Within PBE0-D3(BJ)//ωB97X-D3(BJ), the gas-phase dissociative ionization e⁻ + AcOMe → CH3C(O)OCH2 + H⁺ + 2 e⁻ (parent molecule: methyl acetate) (remark: a structure keeps a stray imaginary mode) is found to have a thermochemical threshold energy at 0 K of 17.65 eV.
gas-phase PH$_{2}$⁺ production via e⁻ + PH$_{2}$(SiH$_{3}$) → PH$_{2}$⁺ + SiH$_{3}$ + 2e⁻ was studied in B2GP-PLYP-D3(BJ)//ωB97X-D3(BJ) (remark: not checked against measurements), where its thermochemical threshold energy at 0 K equals 12.75 eV.
Within PBE0-D3(BJ)//ωB97X-D3(BJ), the gas-phase dissociative ionization e⁻ + IrCp(C2H4)2 → IrCp(C2H4) + C2H4⁺ + 2 e⁻ (remark: not checked against measurements) is found to have a thermochemical threshold energy at 0 K of 12.43 eV.
Within B2GP-PLYP-D3(BJ)//ωB97X-D3(BJ), the electron-induced heterolytic cleavage TeO$_{2}$F$_{2}$ → TeO$_{2}$F⁺ + F⁻ with isomerization of the cation in the gas phase (remark: not checked against measurements) is found to have a thermochemical threshold energy at 0 K of 10.05 eV.
Within CCSD(T)//ωB97X-D3(BJ), Br⁻ production by DEA to gas-phase OBr$_{2}$ with BrO as the neutral fragment (remark: not checked against measurements) is found to have a thermochemical threshold energy at 0 K of -1.96 eV.
the gas-phase ion-pair formation e⁻ + WCp2H → WCp2⁺ + H⁻ + e⁻ was studied in PBE0-D3(BJ)//ωB97X-D3(BJ) (remark: not checked against measurements), where its thermochemical threshold energy at 0 K equals 8.13 eV.
the gas-phase reaction e + SnCl$_{2}$(NH$_{3}$) → NH$_{3}$⁺ + SnCl$_{2}$ + 2e was studied in CCSD(T)//ωB97X-D3(BJ) (remark: not checked against measurements), where its thermochemical threshold energy at 0 K equals 11.03 eV.
the gas-phase dissociative electron attachment e⁻ + RuMeF3 → RuMeF2 + F⁻ was studied in ωB97M-V//ωB97X-D3(BJ) (remark: not checked against measurements; a ground state's spin is unsure), where its thermochemical threshold energy at 0 K equals -0.09 eV.
Within B2GP-PLYP-D3(BJ)//ωB97X-D3(BJ), the reaction BFBr(g) + e⁻ → BF⁺(g) + Br⁻(g) + e⁻ (remark: not checked against measurements) is found to have a thermochemical threshold energy at 0 K of 9.77 eV.
the gas-phase dissociative ionization e⁻ + Zn(acac)2 → Zn(acac)⁺ + acac + 2 e⁻ (acac: acetylacetonato) was studied in r²SCAN-D4//ωB97X-D3(BJ) (remark: not checked against measurements), where its thermochemical threshold energy at 0 K equals 11.12 eV.
Within B2GP-PLYP-D3(BJ)//ωB97X-D3(BJ), the gas-phase dissociative electron attachment e⁻ + Ge(SiH3)3 → Ge(SiH3)2⁻ + SiH3 (remark: not checked against measurements) is found to have a thermochemical threshold energy at 0 K of 0.48 eV.
the gas-phase reaction e + Sb(SH)$_{3}$ → SH⁺ + Sb(SH)$_{2}$ + 2e was studied in ωB97M-V//ωB97X-D3(BJ) (remark: not checked against measurements), where its thermochemical threshold energy at 0 K equals 12.90 eV.
the reaction MgI(OH)(g) + e⁻ → MgI⁺(g) + OH⁻(g) + e⁻ was studied in B2GP-PLYP-D3(BJ)//ωB97X-D3(BJ) (remark: not checked against measurements), where its thermochemical threshold energy at 0 K equals 10.24 eV.
the gas-phase dissociative electron attachment e⁻ + SnMe3(Me-amd) → SnMe3⁻ + Me-amd (Me-amd: N,N'-dimethylacetamidinato) was studied in r²SCAN-D4//ωB97X-D3(BJ) (remark: not checked against measurements), where its thermochemical threshold energy at 0 K equals 1.36 eV.
Within ωB97M-V//ωB97X-D3(BJ), the process e⁻ + Ti(OH)$_{4}$ → Ti(OH)$_{3}$⁻ + OH (DEA, gas phase) (remark: not checked against measurements) is found to have a thermochemical threshold energy at 0 K of 4.17 eV.
Within B2GP-PLYP-D3(BJ)//ωB97X-D3(BJ), the gas-phase ion-pair formation e⁻ + MoCp(allyl) → MoCp⁺ + allyl⁻ + e⁻ (remark: not checked against measurements; a ground state's spin is unsure) is found to have a thermochemical threshold energy at 0 K of 9.08 eV.